Within DFT (PBE), YScO$_{3}$ [P-3m1, #164] (2/2 superlattice) is found to have an electron band mass of 1.04 mₑ. B2 CsBr was studied in AM05, where its electron band mass equals 0.32 mₑ. Within DFT (LDA), ordered Al$_{0.5}$In$_{0.25}$Ga$_{0.25}$P$_{0.5}$As$_{0.5}$ [P3m1, #156] (3/3 superlattice) is found to have an electron band mass of 0.10 mₑ. Within DFT (LDA), Na$_{2}$BiSbS$_{3}$Te [Cm, #8] (1/1 superlattice) is found to have an electron band mass of 0.20 mₑ. HfSnGeSiO$_{8}$ [Cmmm, #65] (2/2 superlattice) was studied in DFT (r2SCAN), where its electron band mass equals 0.38 mₑ. In the lab, GaP (F-43m) shows an electron mass of 0.35 m_e (298 K). zinc-blende GaP [F-43m] was studied in GLLB-SC (remark: doubtful), where its electron band mass equals 0.32 mₑ. Within DFT (PBEsol), CdMgSSe [P3m1] is found to have an electron band mass of 0.16 mₑ. ordered In$_{0.5}$Al$_{0.5}$Sb$_{0.25}$As$_{0.5}$P$_{0.25}$ [Pmm2, #25] (1/1 superlattice) was studied in DFT (LDA) (remark: doubtful: the gap is so narrow that the bands may be inverted), where its electron band mass equals 0.03 mₑ. Al$_{3}$Ga$_{3}$P$_{2}$As$_{2}$Sb$_{2}$ [Pc, #7] (2/2 superlattice) was studied in DFT (PBEsol) (remark: doubtful), where its electron band mass equals 0.38 mₑ. ordered In$_{0.25}$Ga$_{0.25}$Al$_{0.5}$N [Pm, #6] (2/2 superlattice) was studied in DFT (PBEsol), where its electron band mass equals 0.21 mₑ. Within DFT (r2SCAN), K2SeBr3Cl3 [R3m] (1 + 1 superlattice) (remark: doubtful) is found to have an electron band mass of 0.45 mₑ. Within DFT (PBE), ordered Cd$_{0.75}$Zn$_{0.25}$S$_{0.5}$Te$_{0.5}$ [Pm, #6] (remark: doubtful: the gap is so narrow that the bands may be inverted) is found to have an electron band mass of 0.06 mₑ. matlockite-type BaFI [P4/nmm, #129] was studied in DFT (PBE), where its electron band mass equals 0.53 mₑ. HgPbMg$_{2}$Se$_{4}$ [P3m1, #156] (2/2 superlattice) was studied in DFT (PBEsol), where its electron band mass equals 0.12 mₑ. ordered BaZr$_{0.5}$Ti$_{0.5}$O$_{3}$ [P4/mmm, #123] (2/2 superlattice) was studied in DFT (r2SCAN), where its electron band mass equals 0.73 mₑ. ordered ZnTe$_{0.25}$S$_{0.25}$Se$_{0.5}$ [P3m1, #156] (2/2 superlattice) was studied in rev-vdW-DF2, where its electron band mass equals 0.09 mₑ. Within SCAN, B1 CaTe is found to have an electron band mass of 0.36 mₑ. Within DFT (PBE), ordered Mg$_{0.5}$Zn$_{0.5}$S$_{0.25}$Se$_{0.5}$Te$_{0.25}$ [Fmm2, #42] (1/1 superlattice) is found to have an electron band mass of 0.15 mₑ. BiScO3 [R3m] was studied in DFT (r2SCAN), where its electron band mass equals 0.48 mₑ. Within DFT (PBEsol), LaScNb$_{2}$O$_{8}$ [Cm, #8] (remark: doubtful) is found to have an electron band mass of 1.49 mₑ. ordered In$_{0.25}$Ga$_{0.5}$Al$_{0.25}$P [Pm, #6] was studied in DFT (PBEsol), where its electron band mass equals 0.14 mₑ. BaSrTiSnO$_{6}$ [P4/mmm, #123] (2/2 superlattice) was studied in PBEsol+U, where its electron band mass equals 0.69 mₑ. Within DFT (r2SCAN), CsLuSeS [P2$_{1}$/m, #11] (2/2 superlattice) (remark: doubtful) is found to have an electron band mass of 0.44 mₑ. Within DFT (LDA), BaSrZr2O6 [Pmma] (2 + 2 superlattice) is found to have an electron band mass of 0.49 mₑ.